Calculated properties

compound; symmetry; method; remark; formation energy [eV/atom]
Cd7S2Se2Te3; No. 160; PBEsol; -; -0.46
Ir3Au; No. 166; PET-OMat-S (machine-learned potential); -; 0.17
A15 V3Au; Pm-3n; HSE06; doubtful: it includes the strain energy of another functional's geometry; -0.04
TiZr2Se3Te2S; No. 8; LDA; doubtful: it includes the strain energy of another functional's geometry; -1.21
SbAlB2P4; No. 156; rVV10; doubtful: it includes the strain energy of another functional's geometry; -0.01
BaAlInPo4; No. 93; SOGGA; -; -0.54
V3Pt; No. 221; r²SCAN; -; -0.27
Pt2NiGe; No. 69; MS1; doubtful: it includes the strain energy of another functional's geometry; -0.37
Sc4Pd3Zn; P4/mmm; PBEsol; -; -0.77
Fe3Co4Si; I4/mmm; HSE06; -; -0.49
ScRu2BP; Cmcm; r²SCAN; -; -0.73
SnSbTe3; No. 148; SevenNet-l3i5 (machine-learned potential); doubtful: it includes the strain energy of another functional's geometry; -0.09
AsS2; No. 164; LDA; -; -0.12
Cr2Pd3Pt3; Fmmm; MACE-MPA-0 (machine-learned potential); not the ground state; -0.19
BaPbTa2O6; P4/mmm; WC; doubtful: it includes the strain energy of another functional's geometry; -2.53
ScPt6Cd; P4/mmm; optB88-vdW; doubtful: it includes the strain energy of another functional's geometry; -0.64